DFT results

Ta2GaGe (space group R3m) by RPA@r2SCAN → formation enthalpy -0.1 eV/atom
In<sub>2</sub>PSb (space group C2/m) by PET-OMat-S (machine-learned potential) → Voigt–Reuss–Hill shear modulus 18.64 GPa, E<sub>Hill</sub> 49.74 GPa, ν<sub>VRH</sub> 0.334, polycrystalline longitudinal elastic wave velocity v<sub>l</sub> 3.444 km/s, transverse acoustic velocity v<sub>T</sub> in polycrystalline form 1.718 km/s, θ<sub>D</sub>^el 195.9 K
Ba<sub>3</sub>CaS<sub>4</sub> (space group P4/mmm) by mTASK → electron effective mass m* 0.49 mₑ
HfZrTiTe6 (space group P3m1) by rVV10 → formation enthalpy -0.7 eV/atom
N<sub>2</sub>OTaY (space group Ima2) by SevenNet-0 (machine-learned potential) → Voigt–Reuss–Hill shear modulus 80.29 GPa, E<sub>Hill</sub> 212.3 GPa, ν<sub>VRH</sub> 0.322, polycrystalline longitudinal elastic wave velocity v<sub>l</sub> 6.088 km/s, transverse acoustic velocity v<sub>T</sub> in polycrystalline form 3.119 km/s, θ<sub>D</sub>^el 446.6 K
YTiAg4 (space group Cmmm) by HSE06 → magnetic moment 0.2 μB/atom
LaOs2Al2B (space group P4/mmm) by PET-OMat-S (machine-learned potential) (remark: without LO-TO splitting) → ω<sub>max</sub>(Γ) 608 cm^-1
Cl<sub>6</sub>CsLaNa<sub>2</sub> (space group R3) by PET-OMat-S (machine-learned potential) → C<sub>44</sub> 6.39 GPa, ν<sub>VRH</sub> 0.299, polycrystalline longitudinal elastic wave velocity v<sub>l</sub> 2.831 km/s, transverse acoustic velocity v<sub>T</sub> in polycrystalline form 1.517 km/s, θ<sub>D</sub>^el 158.2 K
Cs<sub>2</sub>GeS<sub>3</sub> (space group C2/m) by r2SCAN → static dielectric constant ε<sub>0</sub> 7
TiZn (space group P4/nmm) by rMS-RPBEl (remark: doubtful) → near-Fermi-level density of states (DOS, window half-width ≈ 0.2 eV) 0.852 states/eV per atom, mean Fermi velocity ⟨v<sub>F</sub>⟩ 2.675 10⁵ m/s
NiAs-type CrTe by LDA → magnetic moment 1.5 μB/atom; vs experiment: saturation moment per atom 1.15 μB (NiAs type)
Hf<sub>2</sub>NiV<sub>3</sub> (space group R-3m), constrained to the Ta<sub>2</sub>V<sub>3</sub>Ni lattice by r2SCAN → lowest ω<sub>opt</sub>(Γ) (< 0 if imaginary) 131.9 cm^-1
CdPb<sub>4</sub>S<sub>5</sub> (space group R-3m) by revPBE0 → bulk elastic modulus 58 GPa
KO<sub>3</sub>Zr (space group C2/m) by r2SCAN → calculated lowest direct bandgap 4.022 eV
Ti2NiB2 (space group P4/mbm), on the lattice of Ti2RuB2 by LDA → near-Fermi-level density of states (DOS, window half-width ≈ 0.2 eV) 0.899 states/eV per atom
CsMg<sub>2</sub>NaSb<sub>2</sub> (space group P-3m1) by HSE06 → C<sub>13</sub> 9.42 GPa, C<sub>33</sub> 35.87 GPa, C<sub>44</sub> 12.77 GPa, ν<sub>VRH</sub> 0.232, polycrystalline longitudinal elastic wave velocity v<sub>l</sub> 3.439 km/s, transverse acoustic velocity v<sub>T</sub> in polycrystalline form 2.030 km/s